Computed values

Q: What does r²SCAN give for the (110) surface of Fe4CoSi (P4/mmm) (7.9 Å film)?
A: The mean distance to the nearest neighbour is 2.414 Å, the distance between the film's outermost nuclei is 6.680 Å and the shortest distance between two atoms is 2.369 Å.

Q: What does r²SCAN give for the (101) face of MoSi2-type AlAu₂ (#139) (t_film = 9.3 Å)?
A: The mean distance to the nearest neighbour is 2.582 Å, the distance between the film's outermost nuclei is 7.658 Å and the shortest distance between two atoms is 2.544 Å.

Task: estimate the r²SCAN result for the (110) surface of TaPt (P4/nmm) (7.1 Å film).
Answer: mean distance to the nearest neighbour 2.620 Å, distance between the film's outermost nuclei 4.774 Å and shortest distance between two atoms 2.595 Å

Task: estimate the r²SCAN result for the (110) face of NbTi₂Sb (#123) (t_film = 12.2 Å).
Answer: mean distance to the nearest neighbour 2.784 Å, distance between the film's outermost nuclei 10.58 Å and shortest distance between two atoms 2.716 Å

Q: What does HSE give for the (100) face of BiCaO₂I (#107) (t_film = 9.9 Å)?
A: The mean distance to the nearest neighbour is 2.410 Å, the distance between the film's outermost nuclei is 8.031 Å and the shortest distance between two atoms is 2.066 Å.

Q: What does r²SCAN give for the (001) surface of NiAuSn4 (P21/c) (13.2 Å film)?
A: The mean distance to the nearest neighbour is 2.622 Å, the distance between the film's outermost nuclei is 10.87 Å and the shortest distance between two atoms is 2.502 Å.

Task: estimate the r²SCAN result for the (010) face of IrMgP (#14) (t_film = 5.2 Å).
Answer: mean distance to the nearest neighbour 2.419 Å, distance between the film's outermost nuclei 3.905 Å and shortest distance between two atoms 2.243 Å

Task: estimate the r²SCAN result for the (101̄1) face of V₆HfGe₆ (#191) (t_film = 3.9 Å).
Answer: mean distance to the nearest neighbour 2.431 Å, distance between the film's outermost nuclei 4.604 Å and shortest distance between two atoms 2.303 Å

Task: estimate the GGA-PBEsol result for the (100) face of ScSmSi (#139) (t_film = 4.2 Å).
Answer: mean distance to the nearest neighbour 2.746 Å, distance between the film's outermost nuclei 3.083 Å and shortest distance between two atoms 2.595 Å

Q: What does r²SCAN give for the (101̄0) face of Ag₂Au₇ (#162) (t_film = 8.6 Å)?
A: The mean distance to the nearest neighbour is 2.814 Å, the distance between the film's outermost nuclei is 7.215 Å and the shortest distance between two atoms is 2.788 Å.

Task: estimate the r²SCAN result for the (001) face of titanium(IV) selenide (#227) (t_film = 5.0 Å).
Answer: mean distance to the nearest neighbour 2.420 Å, distance between the film's outermost nuclei 2.929 Å and shortest distance between two atoms 2.419 Å

Task: estimate the r²SCAN result for the (010) surface of Ba2InPbP (P21/m) (9.5 Å film).
Answer: mean distance to the nearest neighbour 2.835 Å, distance between the film's outermost nuclei 7.641 Å and shortest distance between two atoms 2.476 Å

Task: estimate the r²SCAN result for the (101̄1) face of AgPt (#166) (t_film = 4.8 Å).
Answer: mean distance to the nearest neighbour 2.689 Å, distance between the film's outermost nuclei 3.300 Å and shortest distance between two atoms 2.644 Å

Task: estimate the r²SCAN result for the (112̄0) face of GaCuZr (#187) (t_film = 10.4 Å).
Answer: mean distance to the nearest neighbour 2.540 Å, distance between the film's outermost nuclei 8.564 Å and shortest distance between two atoms 2.398 Å

Q: What does HSE06+D3 give for a sheet of Mo2S3Te (C2/m) (3 layers)?
A: The mean distance to the nearest neighbour is 2.431 Å, the height between the outermost atoms is 16.68 Å and the mean spacing of the layers is 6.604 Å.

Task: estimate the r²SCAN result for the (100) face of AlRu₃Sc₂ (#65) (t_film = 8.7 Å).
Answer: mean distance to the nearest neighbour 2.645 Å, distance between the film's outermost nuclei 6.601 Å and shortest distance between two atoms 2.606 Å